crystal  space group  expt.  functional  remark  refractive index  double refraction
Ti4CdCu3O12  Im-3  -  HSEsol  of the electrons alone, at long wavelengths  2.46  0.000
YVO4  I41/amd  refractive index 1.98 (zircon type, at 589 nm, synthetic), size of the birefringence 0.2268 (single crystal, at 589 nm, positive uniaxial)  PBE+D3  of the electrons alone, at long wavelengths  2.06  0.204